r2SCAN meta-GGA predicts that Cl_I⁰ in ClCuINa [P3m1, No. 156] (36-atom supercell, referenced to the pure elements) (remark: doubtful: it includes the strain energy of another functional's geometry) has a formation energy of -0.45 eV.

HSE06 hybrid DFT predicts that Sr6Si2SO [C2/m] has a calculated band-gap energy of 1.10 eV.

GGA-PBEsol predicts that V_Pt⁰ (next to 4 Ni and 8 Pt) in CrNiPt₆ [P4/mmm, No. 123] (32 atoms per supercell) (remark: doubtful: two programs disagree under PBEsol) has a total magnetic moment per cell of 6.424 μ_B.

r2SCAN+rVV10 gives BrCl₃Co₄Se₄ [P1, No. 1] an average volume per atom of 19.4 Å3/atom.

SevenNet-0 (machine-learned potential) gives AlIn3N4 [Pm-3m] (remark: doubtful: the cell and its end members may not have kept one structure) a formation energy referenced to the Fm3̄m phases of InN and AlN of 170.1 meV per atom.

GGA-PBEsol predicts that a (110)-oriented slab of Cl₆Cs₂FeLi (thickness ≈ 14 Å, F substituted for the outermost Cl) has an electron affinity (EA) of 5.39 eV.

r2SCAN-L gives B₂CrV [Amm2, No. 38] a DOS within ~0.4 eV of EF of 0.539 states/eV per atom.

HSE06 hybrid DFT gives Cd3STe2 [P3m1] a calculated max. energy gap near EF of 0.990 eV and a calculated electronic gap between occupied and empty levels of 0.990 eV.

r2SCAN+D3(BJ) gives the (100) AgO₂Rb surface [C2/c, No. 15] (6.5 Å slab) a surface energy per unit area of 0.37 J/m².

GGA-PBEsol gives Se_Te⁰ (site 1 of 4) in a sheet of BiSbSeTe₂ (20 atoms per supercell) (remark: doubtful) an E_vac − E_VBM of 5.47 eV.

rev-vdW-DF2 predicts that Rh substituting for Pd in Pd3In [Pm-3m] (1 in 24) has a DOS within ~0.4 eV of EF of 0.810 states/eV per atom.

r2SCAN meta-GGA gives NiPt₂ [I4/mmm, No. 139] a DOS within ~0.2 eV of EF of 0.781 states/eV per atom, a ⟨vF⟩ of 5.229 10⁵ m/s, an electron spin polarization in an energy window around EF of -51.83 %, a max. atomic spin moment ms of 1.074 μ_B and an orbital magnetic moment of the most magnetic element of 0.020 μ_B.